DFT results

When a free-standing (001) film of 6 cation layers cut from polar orthorhombic (Pca21) HfO2 (polar axis c, 1×2 cell, with 2 × (OH⁻ added on the positive face and H⁺ added on the negative face), doped with 1 Al for Hf and 1 F for O per 52 Å² cell, dopants in the middle layers) is calculated with r2SCAN+rVV10 (remark: not checked against measurements), the site-averaged aluminum effective coordination number is 4.8 and the ⟨CN⟩(F–cation) is 2. When single layer SnGeSe2 of SnS type (upper: Ge and Se, lower: Sn and Se) (in a form with the polar displacement turned along the zigzag axis, on the polar form's lattice) is calculated with DFT-LDA (remark: not checked against measurements), the total-energy difference E − E(polar) is 29.10 meV per 4-atom cell.